Relaxed structures from a DFT study of SiH4 adsorbed on Si-terminated NbSi2(10-12) precovered with 16.9 Nb per nm²

They can include metastable forms and reference structures, such as a clean host or a free molecule. Learned potentials proposed many of the starting structures, and made any amorphous part.

A slab (H4Nb53Si61), relaxed in rev-vdW-DF2 with the first 45 atoms held:
118
Lattice="14.3393 0 0 -4.658 10.7008 0 0 0 27.5" pbc="T T F"
Si 10.837 1.617 6
Si 6.56 2.243 6.037
Si -0.275 5.184 6
Si 9.787 5.81 6.037
Si 2.952 8.751 6
Si -1.325 9.377 6.037
Si 13.782 0.504 6.487
Si 2.67 4.071 6.487
Si 5.897 7.638 6.487
Nb 8.364 0.541 6.881
Si 4.105 1.081 6.863
Nb 11.592 4.108 6.881
Si 7.332 4.648 6.863
Nb 0.479 7.674 6.881
Si 10.559 8.215 6.863
Nb 0.284 2.986 7.313
Nb 3.511 6.553 7.313
Nb 6.738 10.12 7.313
Nb 1.702 0.082 7.744
Nb 4.929 3.648 7.744
Nb 8.156 7.215 7.744
Si 9.119 3.031 7.763
Si -1.993 6.598 7.763
Si 1.234 10.165 7.763
Si 12.238 1.901 8.138
Si 1.126 5.468 8.138
Si 4.353 9.035 8.138
Si 6.803 2.023 8.588
Si 2.526 2.649 8.626
Si 10.03 5.59 8.588
Si 5.753 6.216 8.626
Si -1.082 9.157 8.588
Si 8.981 9.783 8.626
Si 9.748 0.911 9.076
Si -1.364 4.478 9.076
Si 1.863 8.045 9.076
Nb 4.331 0.947 9.47
Si 0.071 1.487 9.451
Nb 7.558 4.514 9.47
Si 3.298 5.054 9.451
Nb 10.785 8.081 9.47
Si 6.525 8.621 9.451
Nb 10.589 3.393 9.901
Nb -0.523 6.96 9.901
Nb 2.704 10.526 9.901
Nb 11.998 0.47 10.34
Si 5.077 3.441 10.351
Nb 0.9 4.047 10.354
Si 8.304 6.998 10.364
Nb 4.118 7.597 10.377
Si -2.809 10.549 10.354
Si 8.213 2.306 10.678
Si 11.424 5.88 10.718
Si 0.311 9.437 10.695
Si 2.749 2.418 11.195
Si 12.856 3.031 11.169
Si 6.006 5.978 11.232
Si 1.716 6.585 11.227
Si 9.212 9.532 11.22
Si 4.978 10.128 11.195
Si 5.738 1.278 11.599
Si 8.974 4.817 11.62
Si -2.189 8.393 11.642
Si 10.338 1.936 12.021
Si -0.761 5.483 12.042
Nb 0.286 1.319 12.068
Nb 3.532 4.923 12.11
Si 2.433 9.095 12.063
Nb 6.768 8.484 12.181
Nb 3.391 0.198 12.407
Nb 6.631 3.722 12.428
Nb 9.781 7.276 12.509
Nb 8.015 0.859 12.782
Nb 11.258 4.375 12.805
Nb 0.09 8.052 12.85
Si 12.193 0.378 12.93
Si 0.984 3.732 13.017
Si 4.226 7.439 12.994
Si 3.851 2.729 13.455
Si 7.092 6.277 13.564
Si 9.937 9.794 13.608
Si 13.055 2.892 13.831
Si 1.712 6.393 13.832
Si 4.958 9.946 13.814
Nb 5.753 1.176 14.237
Nb 8.977 4.708 14.274
Nb -2.304 8.409 14.275
Nb 1.889 1.14 14.518
Nb 10.444 1.844 14.559
Nb -0.658 5.372 14.617
Nb 2.524 9.008 14.622
Si 7.747 2.619 14.715
Si 11.007 6.148 14.693
Nb 5.487 4.275 14.85
Si -0.369 9.933 14.756
Nb 2.377 4.207 15.106
Nb 5.681 7.829 15.093
Nb 8.903 7.759 15.127
Nb 13.57 0.907 15.239
Nb 7.056 9.963 15.195
Nb 3.646 6.442 15.465
Nb 0.363 7.713 15.93
Nb 8.331 0.438 15.971
Nb 11.584 3.95 15.954
Nb 3.928 1.962 16.131
Nb 0.369 3.036 16.058
Nb 7.285 5.556 16.292
H -0.415 5.905 16.527
Nb -2.165 9.76 16.626
Nb 9.166 3.114 16.816
Nb -2.114 6.973 16.784
Nb 1.042 10.477 16.812
Nb 6.389 2.505 16.939
Nb 9.657 5.849 17.044
H 0.982 8.535 17.65
H -0.784 10.159 17.986
Si -0.646 8.435 18.325
H -0.094 8.631 19.711

A slab (H4Nb53Si61), relaxed in rev-vdW-DF2 with the first 45 atoms held:
118
Lattice="14.3393 0 0 -4.658 10.7008 0 0 0 27.5" pbc="T T F"
Si 10.837 1.617 6
Si 6.56 2.243 6.037
Si -0.275 5.184 6
Si 9.787 5.81 6.037
Si 2.952 8.751 6
Si -1.325 9.377 6.037
Si 13.782 0.504 6.487
Si 2.67 4.071 6.487
Si 5.897 7.638 6.487
Nb 8.364 0.541 6.881
Si 4.105 1.081 6.863
Nb 11.592 4.108 6.881
Si 7.332 4.648 6.863
Nb 0.479 7.674 6.881
Si 10.559 8.215 6.863
Nb 0.284 2.986 7.313
Nb 3.511 6.553 7.313
Nb 6.738 10.12 7.313
Nb 1.702 0.082 7.744
Nb 4.929 3.648 7.744
Nb 8.156 7.215 7.744
Si 9.119 3.031 7.763
Si -1.993 6.598 7.763
Si 1.234 10.165 7.763
Si 12.238 1.901 8.138
Si 1.126 5.468 8.138
Si 4.353 9.035 8.138
Si 6.803 2.023 8.588
Si 2.526 2.649 8.626
Si 10.03 5.59 8.588
Si 5.753 6.216 8.626
Si -1.082 9.157 8.588
Si 8.981 9.783 8.626
Si 9.748 0.911 9.076
Si -1.364 4.478 9.076
Si 1.863 8.045 9.076
Nb 4.331 0.947 9.47
Si 0.071 1.487 9.451
Nb 7.558 4.514 9.47
Si 3.298 5.054 9.451
Nb 10.785 8.081 9.47
Si 6.525 8.621 9.451
Nb 10.589 3.393 9.901
Nb -0.523 6.96 9.901
Nb 2.704 10.526 9.901
Nb 12.012 0.471 10.36
Si 5.077 3.432 10.351
Nb 0.897 4.04 10.359
Si 8.305 6.997 10.365
Nb 4.123 7.599 10.361
Si -2.816 10.55 10.358
Si 8.201 2.309 10.687
Si 11.411 5.883 10.702
Si 0.307 9.438 10.689
Si 2.774 2.412 11.201
Si 12.851 3.014 11.184
Si 6.01 5.978 11.222
Si 1.738 6.57 11.183
Si 9.23 9.527 11.223
Si 4.973 10.132 11.186
Si 5.721 1.268 11.623
Si 8.953 4.827 11.637
Si -2.187 8.379 11.674
Si 10.326 1.936 12.025
Si -0.796 5.512 12.022
Si 2.44 9.066 12.022
Nb 0.292 1.335 12.119
Nb 3.532 4.899 12.118
Nb 6.764 8.466 12.146
Nb 3.371 0.175 12.431
Nb 6.608 3.729 12.434
Nb 9.789 7.282 12.509
Nb 8.001 0.848 12.783
Nb 11.233 4.415 12.801
Nb 0.104 7.986 12.799
Si 12.146 0.306 12.95
Si 0.999 3.865 12.966
Si 4.243 7.426 12.965
Si 3.782 2.695 13.516
Si -4.152 9.807 13.517
Si 7.107 6.294 13.556
Si 1.809 6.409 13.743
Si 12.927 2.864 13.774
Si 4.992 9.961 13.764
Nb 5.714 1.209 14.281
Nb 8.968 4.737 14.321
Nb -2.194 8.372 14.374
Nb -0.638 5.436 14.549
Nb 10.448 1.857 14.556
Nb 2.552 9.007 14.558
Si 7.741 2.624 14.687
Si 11.012 6.177 14.725
Si -0.115 9.765 14.693
Nb 2.197 0.781 14.794
Nb 5.474 4.345 14.849
Nb 13.529 0.793 15.081
Nb 2.399 4.298 15.084
Nb 5.649 7.848 15.067
Nb 8.836 7.894 15.076
Nb 6.897 10.028 15.415
Nb 3.632 6.47 15.543
Nb 0.376 2.969 15.628
Nb 8.367 0.425 15.946
Nb 0.575 7.581 15.93
Nb 11.61 3.952 15.955
Nb 3.976 2.048 16.26
Nb 7.215 5.587 16.293
Nb 9.142 3.064 16.811
Nb -1.871 6.65 16.827
Nb -1.57 9.511 16.824
Nb 1.263 10.388 16.787
Nb 6.435 2.472 16.934
Nb 9.673 5.946 16.944
H 9.29 7.929 17.169
H -3.477 9.747 17.457
H -0.45 7.98 17.589
Si 10.749 8.223 18.031
H 10.143 8.583 19.365

A slab (H4Nb53Si61), relaxed in rev-vdW-DF2 with the first 45 atoms held:
118
Lattice="14.3393 0 0 -4.658 10.7008 0 0 0 27.5" pbc="T T F"
Si 10.837 1.617 6
Si 6.56 2.243 6.037
Si -0.275 5.184 6
Si 9.787 5.81 6.037
Si 2.952 8.751 6
Si -1.325 9.377 6.037
Si 13.782 0.504 6.487
Si 2.67 4.071 6.487
Si 5.897 7.638 6.487
Nb 8.364 0.541 6.881
Si 4.105 1.081 6.863
Nb 11.592 4.108 6.881
Si 7.332 4.648 6.863
Nb 0.479 7.674 6.881
Si 10.559 8.215 6.863
Nb 0.284 2.986 7.313
Nb 3.511 6.553 7.313
Nb 6.738 10.12 7.313
Nb 1.702 0.082 7.744
Nb 4.929 3.648 7.744
Nb 8.156 7.215 7.744
Si 9.119 3.031 7.763
Si -1.993 6.598 7.763
Si 1.234 10.165 7.763
Si 12.238 1.901 8.138
Si 1.126 5.468 8.138
Si 4.353 9.035 8.138
Si 6.803 2.023 8.588
Si 2.526 2.649 8.626
Si 10.03 5.59 8.588
Si 5.753 6.216 8.626
Si -1.082 9.157 8.588
Si 8.981 9.783 8.626
Si 9.748 0.911 9.076
Si -1.364 4.478 9.076
Si 1.863 8.045 9.076
Nb 4.331 0.947 9.47
Si 0.071 1.487 9.451
Nb 7.558 4.514 9.47
Si 3.298 5.054 9.451
Nb 10.785 8.081 9.47
Si 6.525 8.621 9.451
Nb 10.589 3.393 9.901
Nb -0.523 6.96 9.901
Nb 2.704 10.526 9.901
Nb 12.009 0.473 10.359
Si 5.077 3.43 10.355
Nb 0.897 4.037 10.357
Si 8.301 6.998 10.358
Nb 4.125 7.605 10.364
Si -2.82 10.556 10.351
Si 8.195 2.306 10.694
Si 11.419 5.878 10.693
Si 0.313 9.438 10.685
Si 2.776 2.416 11.213
Si 12.851 3.01 11.185
Si 6.01 5.982 11.221
Si 1.742 6.574 11.181
Si 9.22 9.527 11.205
Si 4.97 10.137 11.2
Si 5.717 1.266 11.647
Si 8.956 4.824 11.622
Si -2.18 8.386 11.649
Si 10.32 1.944 12.038
Si -0.784 5.509 12.026
Si 2.436 9.077 12.028
Nb 0.291 1.336 12.12
Nb 3.531 4.903 12.119
Nb 6.765 8.468 12.149
Nb 3.359 0.173 12.426
Nb 6.602 3.74 12.445
Nb 9.8 7.285 12.488
Nb 7.99 0.853 12.805
Nb 11.241 4.417 12.796
Nb 0.108 7.985 12.784
Si 12.13 0.316 12.951
Si 1.006 3.873 12.962
Si 4.244 7.431 12.973
Si 3.803 2.707 13.531
Si -4.136 9.804 13.474
Si 7.078 6.284 13.56
Si 12.917 2.854 13.791
Si 1.8 6.425 13.751
Si 5.001 9.982 13.79
Nb 5.704 1.208 14.33
Nb 8.972 4.742 14.279
Nb -2.202 8.342 14.301
Nb 10.457 1.855 14.575
Nb -0.663 5.443 14.562
Nb 2.57 9.007 14.558
Si 7.734 2.646 14.703
Si 10.984 6.185 14.713
Si -0.139 9.763 14.681
Nb 2.231 0.686 14.811
Nb 5.476 4.372 14.883
Nb 8.853 7.877 15.018
Nb 13.551 0.744 15.06
Nb 2.396 4.343 15.074
Nb 5.663 7.852 15.077
Nb 6.905 10.018 15.452
Nb 0.43 2.912 15.568
Nb 3.622 6.494 15.569
Nb 0.538 7.591 15.926
Nb 8.329 0.459 15.959
Nb 11.607 3.986 15.953
Nb 7.279 5.605 16.302
Nb 3.854 2.085 16.363
Nb -1.869 6.751 16.734
Nb 9.136 3.193 16.797
Nb 6.385 2.49 16.918
Nb -1.545 9.552 16.879
Nb 1.2 10.27 16.86
Nb 9.687 5.982 16.97
H 3.172 1.905 18.133
Si 4.275 0.694 18.574
H -1.6 10.302 18.753
H 0.924 10.314 18.761
H 4.319 1.126 20.005

A slab (H4Nb53Si61), relaxed in rev-vdW-DF2 with the first 45 atoms held:
118
Lattice="14.3393 0 0 -4.658 10.7008 0 0 0 27.5" pbc="T T F"
Si 10.837 1.617 6
Si 6.56 2.243 6.037
Si -0.275 5.184 6
Si 9.787 5.81 6.037
Si 2.952 8.751 6
Si -1.325 9.377 6.037
Si 13.782 0.504 6.487
Si 2.67 4.071 6.487
Si 5.897 7.638 6.487
Nb 8.364 0.541 6.881
Si 4.105 1.081 6.863
Nb 11.592 4.108 6.881
Si 7.332 4.648 6.863
Nb 0.479 7.674 6.881
Si 10.559 8.215 6.863
Nb 0.284 2.986 7.313
Nb 3.511 6.553 7.313
Nb 6.738 10.12 7.313
Nb 1.702 0.082 7.744
Nb 4.929 3.648 7.744
Nb 8.156 7.215 7.744
Si 9.119 3.031 7.763
Si -1.993 6.598 7.763
Si 1.234 10.165 7.763
Si 12.238 1.901 8.138
Si 1.126 5.468 8.138
Si 4.353 9.035 8.138
Si 6.803 2.023 8.588
Si 2.526 2.649 8.626
Si 10.03 5.59 8.588
Si 5.753 6.216 8.626
Si -1.082 9.157 8.588
Si 8.981 9.783 8.626
Si 9.748 0.911 9.076
Si -1.364 4.478 9.076
Si 1.863 8.045 9.076
Nb 4.331 0.947 9.47
Si 0.071 1.487 9.451
Nb 7.558 4.514 9.47
Si 3.298 5.054 9.451
Nb 10.785 8.081 9.47
Si 6.525 8.621 9.451
Nb 10.589 3.393 9.901
Nb -0.523 6.96 9.901
Nb 2.704 10.526 9.901
Si -2.819 10.554 10.35
Nb 12.01 0.47 10.359
Si 5.08 3.43 10.357
Nb 0.896 4.036 10.353
Si 8.3 6.999 10.357
Nb 4.126 7.604 10.363
Si 8.195 2.304 10.696
Si 11.419 5.878 10.693
Si 0.31 9.44 10.688
Si 2.778 2.417 11.213
Si 12.852 3.005 11.182
Si 6.011 5.981 11.221
Si 1.745 6.572 11.175
Si 9.226 9.53 11.209
Si 4.968 10.14 11.204
Si 8.957 4.829 11.619
Si 5.711 1.266 11.662
Si -2.188 8.388 11.665
Si 10.319 1.94 12.038
Si -0.786 5.5 12.017
Si 2.434 9.073 12.022
Nb 0.295 1.336 12.122
Nb 3.533 4.902 12.118
Nb 6.769 8.467 12.146
Nb 3.356 0.173 12.433
Nb 6.609 3.74 12.447
Nb 9.796 7.287 12.482
Nb 7.991 0.856 12.811
Nb 11.241 4.411 12.792
Nb 0.105 7.967 12.771
Si 12.129 0.31 12.953
Si 1.012 3.867 12.954
Si 4.249 7.432 12.971
Si 3.797 2.714 13.53
Si -4.091 9.815 13.476
Si 7.085 6.285 13.555
Si 1.813 6.437 13.741
Si 12.911 2.837 13.777
Si 5.003 9.979 13.792
Nb 8.986 4.751 14.272
Nb 5.698 1.237 14.362
Nb -2.171 8.36 14.357
Nb -0.66 5.449 14.548
Nb 2.571 9.004 14.548
Nb 10.449 1.847 14.58
Si -0.088 9.75 14.632
Si 7.739 2.667 14.707
Si 11.004 6.189 14.699
Nb 2.28 0.721 14.843
Nb 5.46 4.395 14.872
Nb 8.862 7.885 15.001
Nb 13.565 0.731 15.054
Nb 2.384 4.361 15.069
Nb 5.668 7.844 15.075
Nb 0.42 2.913 15.542
Nb 6.912 10.011 15.451
Nb 3.621 6.503 15.576
Nb 11.623 3.976 15.94
Nb 0.544 7.579 15.924
Nb 8.316 0.467 15.954
Nb 3.909 2.193 16.331
Nb 7.284 5.592 16.304
Nb -1.856 6.666 16.749
Nb 9.153 3.222 16.802
Nb -1.554 9.498 16.783
Nb 1.184 10.265 16.846
Nb 6.468 2.52 17.033
Nb 9.702 5.989 16.956
H 3.512 2.166 18.205
Si 4.765 1.096 18.605
H 1.208 10.489 18.747
H 5.838 2.303 18.924
H 4.246 0.94 19.997

A slab (H4Nb53Si61), relaxed in rev-vdW-DF2 with the first 45 atoms held:
118
Lattice="14.3393 0 0 -4.658 10.7008 0 0 0 27.5" pbc="T T F"
Si 10.837 1.617 6
Si 6.56 2.243 6.037
Si -0.275 5.184 6
Si 9.787 5.81 6.037
Si 2.952 8.751 6
Si -1.325 9.377 6.037
Si 13.782 0.504 6.487
Si 2.67 4.071 6.487
Si 5.897 7.638 6.487
Nb 8.364 0.541 6.881
Si 4.105 1.081 6.863
Nb 11.592 4.108 6.881
Si 7.332 4.648 6.863
Nb 0.479 7.674 6.881
Si 10.559 8.215 6.863
Nb 0.284 2.986 7.313
Nb 3.511 6.553 7.313
Nb 6.738 10.12 7.313
Nb 1.702 0.082 7.744
Nb 4.929 3.648 7.744
Nb 8.156 7.215 7.744
Si 9.119 3.031 7.763
Si -1.993 6.598 7.763
Si 1.234 10.165 7.763
Si 12.238 1.901 8.138
Si 1.126 5.468 8.138
Si 4.353 9.035 8.138
Si 6.803 2.023 8.588
Si 2.526 2.649 8.626
Si 10.03 5.59 8.588
Si 5.753 6.216 8.626
Si -1.082 9.157 8.588
Si 8.981 9.783 8.626
Si 9.748 0.911 9.076
Si -1.364 4.478 9.076
Si 1.863 8.045 9.076
Nb 4.331 0.947 9.47
Si 0.071 1.487 9.451
Nb 7.558 4.514 9.47
Si 3.298 5.054 9.451
Nb 10.785 8.081 9.47
Si 6.525 8.621 9.451
Nb 10.589 3.393 9.901
Nb -0.523 6.96 9.901
Nb 2.704 10.526 9.901
Nb 11.997 0.467 10.336
Nb 0.899 4.049 10.348
Si 5.075 3.442 10.357
Si 8.303 6.999 10.363
Nb 4.118 7.595 10.375
Si -2.808 10.55 10.366
Si 8.214 2.304 10.674
Si 11.422 5.884 10.712
Si 0.314 9.433 10.69
Si 2.756 2.415 11.192
Si 12.861 3.021 11.157
Si 6.004 5.974 11.229
Si 1.719 6.581 11.224
Si 9.214 9.538 11.227
Si 4.979 10.121 11.196
Si 5.751 1.286 11.593
Si 8.976 4.819 11.607
Si -2.2 8.395 11.667
Si 10.333 1.936 12.017
Si -0.769 5.494 12.037
Nb 0.283 1.314 12.098
Nb 3.527 4.907 12.119
Si 2.435 9.088 12.059
Nb 6.774 8.476 12.188
Nb 3.422 0.207 12.403
Nb 6.641 3.725 12.423
Nb 9.777 7.265 12.513
Nb 8.019 0.86 12.787
Nb 11.256 4.372 12.786
Nb 0.083 8.051 12.84
Si 12.183 0.388 12.924
Si 0.974 3.775 12.982
Si 4.227 7.425 12.992
Si 3.762 2.684 13.481
Si 7.083 6.247 13.561
Si 9.761 9.764 13.671
Si 13.065 2.909 13.798
Si 1.707 6.401 13.82
Si 4.946 9.932 13.821
Nb 5.756 1.183 14.23
Nb 9.003 4.685 14.255
Nb -2.375 8.459 14.313
Nb 1.854 0.898 14.55
Nb 10.447 1.832 14.556
Nb -0.67 5.408 14.594
Nb 2.525 8.993 14.611
Si 7.741 2.625 14.728
Si 11.016 6.144 14.675
Si -0.349 9.914 14.718
Nb 5.432 4.236 14.818
Nb 2.312 4.213 15.103
Nb 8.88 7.676 15.145
Nb 5.68 7.801 15.093
Nb 7.06 9.926 15.159
Nb 13.506 0.971 15.284
Nb 3.634 6.409 15.456
Nb 11.641 3.943 15.936
Nb 0.355 7.702 15.905
Nb 8.33 0.43 15.97
Nb 3.899 1.925 16.113
Nb 0.321 3.063 16.056
Nb 7.282 5.452 16.275
Nb -2.116 6.965 16.749
Nb 9.183 3.069 16.82
Nb -1.94 9.886 16.769
Nb 1.038 10.433 16.812
Nb 6.393 2.483 16.933
Nb 9.67 5.764 17.033
H -0.341 6.731 17.648
H 1.087 8.502 17.634
H -0.57 10.233 18.185
Si -0.555 8.433 18.321
H 0.009 8.235 19.693
